an As vacancy near the interface of pseudomorphic In0.5Al0.5As on In0.5Ga0.5As(001), 9.5 Å into the In0.5Ga0.5As from interface 2, at a site bonded to 2 Ga + 2 In / HSE (remark: one site in one model; the defect moves or rebonds away from this site; not converged with the cell's size; this method missed its lab check) / effective correlation energy U_eff at charge state -2 -0.18 eV
oxygen vacancy near the a-ZrO2/a-Al2O3 interface, 0.0 Å into the amorphous Al2O3 from interface 1, at a site bonded to 2 Al + 1 Zr / TASK (remark: one site in one model; not converged with the cell's size; an unsure charge correction; a lower structure may be missing; the same calculation in HSE06 missed its lab check) / effective correlation energy U_eff at charge state +1 -1.41 eV